First-principles data

amorphous In-Zn mixed oxide with a molar In-to-Zn ratio of 2:1, O atom (bonded to 2 In and 2 Zn at 1.89 to 2.48 Å), defect-free, melt-quenched sample 3; r2SCAN with semicore states (remark: such values missed their lab check; a learned potential made the glass); ¹⁷O NMR quadrupolar coupling parameter C_Q 1.77 MHz
amorphous Ga-Zn mixed oxide with a molar Ga-to-Zn ratio of 5:1, O atom (bonded to 2 Ga at 1.80 to 1.82 Å), defect-free, melt-quenched sample 8; r2SCAN with semicore states (remark: such values missed their lab check; a learned potential made the glass); ¹⁷O NMR quadrupolar coupling parameter C_Q 5.42 MHz